{"compound": "BHoO3", "space_group": "C2/c, monoclinic", "system": "temperature: 300", "method": "Boltzmann equation in r²SCAN", "BTE-calculated mean phonon thermal conductivity κph at 300 K using the r²SCAN functional [W/m-K]": 6.14, "minimum over directions of the r2SCAN lattice thermal conductivity (LTC) at 300 K [W/m-K]": 5.41, "maximum-to-minimum directional phonon thermal conductivity ratio at 300 K from the r²SCAN functional": 1.3, "r2SCAN average phonon linewidth-to-frequency ratio at 300 K [%]": 2.1, "off-diagonal share of the lattice thermal conductivity at 300 K from r2SCAN Boltzmann transport [%]": 7}
{"compound": "CClLa2N3", "space_group": "Cmmm, orthorhombic", "method": "Boltzmann equation in r²SCAN", "BTE-calculated mean phonon thermal conductivity κph at 300 K using the r²SCAN functional [W/m-K]": 3.72, "lattice thermal conductivity anisotropy ratio κ_max/κ_min at 300 K (BTE, r2SCAN)": 2.50, "smallest eigenvalue of the κL tensor at 300 K (r2SCAN-BTE) [W/m-K]": 2.42}
{"compound": "NbS2Cl2", "space_group": "C2/m", "method": "Boltzmann equation in r²SCAN+D4", "BTE-calculated mean phonon thermal conductivity κph at 300 K using the r²SCAN functional [W/m-K]": 6.85, "smallest eigenvalue of the κL tensor at 300 K (r2SCAN-BTE) [W/m-K]": 0.83, "off-diagonal share of the lattice thermal conductivity at 300 K from r2SCAN Boltzmann transport [%]": 2}
{"compound": "TaNbS2Cl2", "space_group": "Pm", "method": "Boltzmann equation in r²SCAN+rVV10", "BTE-calculated mean phonon thermal conductivity κph at 300 K using the r²SCAN functional [W/m-K]": 33.94, "smallest eigenvalue of the κL tensor at 300 K (r2SCAN-BTE) [W/m-K]": 2.45, "off-diagonal share of the lattice thermal conductivity at 300 K from r2SCAN Boltzmann transport [%]": 0.0}